First-principles data

According to PBE, TaNb2N3 in Immm has a density of states within about 0.2 eV of the Fermi energy of 0.461 states/eV per atom.
At the PBEsol level, spinel lithium zinc niobate shows a cell parameter a of 6.063 angstrom, a c-axis lattice parameter of 8.348 angstrom, a volumetric mass density of 4.961 g/cm³, a ⟨dNN⟩ of 1.930 angstrom, a minimum distance from Nb to its nearest neighbors of 1.871 angstrom and a maximum first-shell Nb–neighbour separation r_max of 2.154 angstrom. As measured, LiZnNbO4 (P4122) has a = 6.082, c = 8.403 Å (spinel).
According to r2SCAN, In2AlAs2Sb in Imm2 has a ΔHf of -0.36 eV per atom.
At the PBEsol level, hexagonal InGaO3 in P63/mmc shows a hole conductivity effective mass (directional harmonic mean) of 1.560 m_e.